Within rev-vdW-DF2, the elementary step SiH₃CH₃* → CH₃* + SiH₃* over Ni/Si-terminated NiSi(111) at an iPr-dad precoverage of 0.6 per nm² (1.54 nm² cell, iPr-dad: 1,4-diisopropyl-1,4-diazabutadiene) (remark: a lower path, on which other bonds change too, may exist) is found to have a r(C···Si) of the scissile bond in the transition structure of 2.21 Å, a magnitude of the imaginary vibrational wavenumber at the saddle point, slab kept rigid of 502 cm-1, a net adsorbate charge at the transition state from Bader analysis of -0.20 e and a ZPE correction to the forward barrier of -0.06 eV.